DFT results

Crystal  Space group  Functional  Absolute difference in energy between parallel spins and the best other order by the RPA [meV per magnetic atom]
inverse spinel NiFe2O4  Imma, No. 74  derived from the RPA on the spins' coupling (on r²SCAN+U's orbitals)  204